Simulation summary

| Formula | Case | Functional | Remark | Thermochemical threshold energy at 0 K [eV] |
|---|---|---|---|---|
| gas-phase reaction e + GeI → I⁺ + Ge + 2e | - | CCSD(T)//ωB97X-D3(BJ) | not checked against measurements; an atom's spin-orbit lowering may be too small | 13.03 |
| gas-phase ion-pair formation e⁻ + SiBr(NMe2)3 → SiBr(NMe2)2⁺ + NMe2⁻ + e⁻ | - | ωB97M-V//ωB97X-D3(BJ) | not checked against measurements | 9.46 |
| the gas-phase dissociative ionization e⁻ + SbO2Cl → SbOCl + O⁺ + 2 e⁻ | - | PBE0-D3(BJ)//ωB97X-D3(BJ) | not checked against measurements | 15.92 |
| gas-phase dissociative electron attachment e⁻ + Ti(SiH3)(OMe)3 → Ti(SiH3)(OMe)2⁻ + OCH3 | - | PBE0-D3(BJ)//ωB97X-D3(BJ) | not checked against measurements | 3.28 |
| dissociative electron attachment to gas-phase WF$_2$(NH$_2$) yielding F⁻ and WF(NH$_2$) | - | CCSD(T)//ωB97X-D3(BJ) | not checked against measurements; a ground state's spin is unsure | 2.40 |
| dissociative electron attachment to gas-phase BCl(OH) yielding Cl⁻ and B(OH) | - | ωB97M-V//ωB97X-D3(BJ) | not checked against measurements | -0.57 |
| gas-phase electron-impact dissociative ionization O$_2$CH + e⁻ → H⁺ + CO$_2$ + 2e⁻ | parent molecule: the neutral radical of the formato ligand | B2GP-PLYP-D3(BJ)//ωB97X-D3(BJ) | not checked against measurements | 12.81 |
| gas-phase dissociative electron attachment e⁻ + BuPO3H2 → CH3CH2CH2CH2P(O)OH⁻ + OH | parent molecule: butylphosphonic acid | r2SCAN-D4//ωB97X-D3(BJ) | not checked against measurements | 3.22 |